Calculated properties

According to r2SCAN, an O vacancy with added H near the interface of amorphous SiO2 on amorphous InGaZnO4 (model 2) (3.2 Å into the amorphous InGaZnO4 from interface 1) (remark: one site in one model; one charge is only metastable; the glass itself may hold the carrier; the passivant doesn't stay bonded at the defect; includes a wider rearrangement of the stack; an unsure charge correction; the same calculation in HSE06 missed its lab check) has a (+3/+1) charge transition level above the VBM of amorphous InGaZnO4 of 1.77 eV. According to HISS, Sn_Ga-F complex near the a-Al2O3/a-InGaZnO4 interface (0.6 Å into the amorphous InGaZnO4 from interface 1) (remark: one site in one model; a metastable level in HSE06; includes a wider rearrangement of the stack; the same calculation in HSE06 missed its lab check) has a (+2/+1) charge transition level above the VBM of amorphous InGaZnO4 of 1.96 eV and a (+1/0) charge transition level above the VBM of amorphous InGaZnO4 of 1.40 eV.